DFT results

Crystal & Space group & Case & Functional & Remark & Result \\
\hline
AlO & Immm & on the lattice of GaO & HSE06 & - & theoretical smallest direct gap 3.759 eV \\
Nb2IrCu & P4/mmm & on the lattice of Nb2IrPd & r2SCAN & doubtful & resistivity from phonons at 300 K (in the basal plane) 29.20 μΩ cm; resistivity from phonons at 300 K (along c) 42.67 μΩ cm; electron-phonon coupling constant λ 1.217; electrons' mean free path at 300 K 2.924 nm \\
Pt4NiAu & P4/mmm & - & PBEsol+SOC & - & net moment 0.2 μB per atom \\
MgAl2GeN4 & I-42m & +1.5% biaxial strain in the (100) plane & AM05 & - & energy relative to the unstrained cell 3.710 meV/atom; mean in-plane stress, positive in tension 3.488 GPa \\
Ga$_3$AlNAs$_3$ & Pm & +1% biaxial strain in the (001) plane & PBEsol & - & volume 19 Å³ per atom \\
CaLiSb (calcium lithium antimonide) & I4/mmm & - & PET-OMAD-S (machine-learned potential) & - & shear modulus (Hill average) 21.61 GPa; Young's modulus (Hill average) 53.75 GPa; elastic constant C11 72.48 GPa; elastic constant C12 25.11 GPa; elastic constant C13 11.91 GPa; elastic constant C33 72.19 GPa \\
AgAlO$_2$ (silver aluminum oxide) & P6$_3$/mmc & +2.25% shear strain between [11-20] and [0001] & r2SCAN & - & mean distance to the nearest neighbour 1.964 Å; shortest distance from Al to its first shell of neighbours 1.916 Å; longest distance from Al to its first shell of neighbours 1.917 Å \\
intermetallic HfCuNiAl & P6$_3$mc & - & r2SCAN & - & resistivity from phonons at 300 K (in the basal plane) 28.17 μΩ cm; resistivity from phonons at 300 K (along c) 72.29 μΩ cm; electron-phonon coupling constant λ 0.394; electrons' mean free path at 300 K 5.263 nm \\